S in place of one Al atom 5.4 Å below the Al-terminated Al3Ti(110) surface / rev-vdW-DF2 (remark: this method missed its lab check on pure metals; not fully relaxed) / substitution energy (S taken from gaseous H2S minus H2, Al returned to solid Al) -0.05 eV
Ta-site Al in amorphous Ir₄₅Ta₅₅, mean across local environments, one per site / PBEsol on r2SCAN geometries (remark: not checked against measurements; a learned potential made the glass; only 2 sites gave a value) / substitution energy (against bulk Al and bulk Ta) -0.50 eV
one Hf atom filling a single Si vacancy 4.9 Å beneath the Ni/Si-terminated (111) facet of NiSi, b < a < c setting / RPBE on rescaled rev-vdW-DF2 geometries (remark: the same calculation in rev-vdW-DF2 missed its lab check on pure metals) / substitution energy (Hf taken from solid Hf, Si returned to solid Si) 0.49 eV
Si-terminated PtSi(011) with one Pt atom 1.0 Å below the surface replaced by As, axis convention b < a < c, As relaxes away from the substitutional site / RPBE on rescaled rev-vdW-DF2 geometries (remark: the same calculation in rev-vdW-DF2 missed its lab check on pure metals) / substitution energy (As taken from gaseous AsH3 minus 3/2 H2, Pt returned to solid Pt) 1.05 eV / segregation energy (from the like site 4.0 Å deep, negative if this site is favored) -1.71 eV
Si-terminated NbSi₂(101̄2) with one Nb atom 1.2 Å below the surface replaced by Pt / rev-vdW-DF2 (remark: this method missed its lab check on pure metals) / substitution energy (Pt taken from solid Pt, Nb returned to solid Nb) 0.16 eV / segregation energy (from the like site 4.1 Å deep, negative if this site is favored) -1.33 eV
In_Ta in the outermost atomic layer of Ta(110) / rev-vdW-DF2 (remark: this method missed its lab check on pure metals) / substitution energy (In taken from gaseous InH3 minus 3/2 H2, Ta returned to solid Ta) -2.97 eV / segregation energy (from the like site 4.6 Å deep, negative if this site is favored) -1.11 eV
one Al atom filling a single Ti vacancy 5.1 Å beneath the Si/Ti-terminated (0001) facet of Ti₅Si₃ / r2SCAN+rVV10 on rescaled rev-vdW-DF2 geometries (remark: the same calculation in rev-vdW-DF2 missed its lab check on pure metals; the slab may have a lower magnetic state; run without spin, though it may be magnetic) / substitution energy (Al taken from solid Al, Ti returned to solid Ti) 1.39 eV
one As atom filling a single Si vacancy 0.6 Å beneath the Co/Si-terminated (100) facet of CoSi / r2SCAN+rVV10 on rescaled rev-vdW-DF2 geometries (remark: the same calculation in rev-vdW-DF2 missed its lab check on pure metals; the slab may have a lower magnetic state; the clean slab may be magnetic) / substitution energy (As taken from gaseous AsH3 minus 3/2 H2, Si returned to solid Si) -0.02 eV